DFT results

Co2NbSi [Fm-3m] / r²SCAN / shear modulus 88 GPa / modulus of elasticity in tension 233 GPa
Na3SrMnN3 [P-31m] / r²SCAN (remark: the magnetic order is undecided) / max. atomic moment 0.83 μB / Js 0.08 T / absolute spin polarisation at the Fermi level 97 % / min(E_non-FM) − EFM -7 meV per magnetic atom
GdV2O4 [Fddd] / r²SCAN+U+rVV10 / D_calc 6.73 g cm⁻³ / energy relative to competing phases 59 meV per atom
Ti2SnO6 [P4_2/mnm] / HSE06 / calculated smallest direct gap 3.27 eV / calculated Eg (with SOC) 3.27 eV
Cs12PbHg11Sb12Se36 [Cm] / HSE06 / magnetic moment per atom 0.00 Bohr magnetons per atom
Zn2AuAlS4 [I-42m] / GGA-PBEsol / shear modulus 27 GPa / modulus of elasticity in tension 72 GPa
AlB2-type NbB2, (0001) surface plane / the study of adsorption in HSE06+D4 (starting from r²SCAN's structures) / ΔE_H* (HSE06+D4) -1.37 eV
Sr3Ga2O6 [I4/mmm], (001) surface plane / r²SCAN / energy of adsorption of H2O at a metal or metalloid ion site -0.86 eV / energy of adsorption of NH3 at a metal or metalloid ion site -0.56 eV / adsorption energy difference (H2O minus NH3) at a metal or metalloid cation site -0.30 eV
Co3Sn5Si [C2/m], (010) surface plane / r²SCAN / γ_surf 0.86 J/m^2
half-Heusler TiPdSn [F-43m] / r²SCAN+rVV10 / D_calc 7.80 g cm⁻³ / energy relative to competing phases -83 meV per atom / cohesive energy per atom 4.92 eV/atom
MnTi7O8(SO4)8 [P1] / r²SCAN (remark: the magnetic order is undecided) / max. atomic moment 2.26 μB / Js 0.05 T / min(E_non-FM) − EFM -1 meV per magnetic atom
MgIrO4 [P21/c] / r²SCAN / weight fraction released as O2 in the first step 2.9 %
RhGe15Te8Se8 [P1] / r²SCAN / max. atomic moment 0.53 μB / Js 0.00 T / min(E_non-FM) − EFM -7 meV per magnetic atom
Nd2Mn3CuGe4 [P-4m2], (001) surface / r²SCAN / O adsorption energy (r2SCAN) -1.27 eV / N adsorption energy (r2SCAN) -0.36 eV / E_ads(N) − E_ads(O) (r2SCAN) 0.912 eV
Cu2MgSiSe4 [Pmn2_1] / derived from a search for surface states (r²SCAN) / surface band gap as a percentage of the bulk gap at the semi-local level 100 %
ZrTaOs [Imma] / r²SCAN / magnetic moment per atom 0.00 Bohr magnetons per atom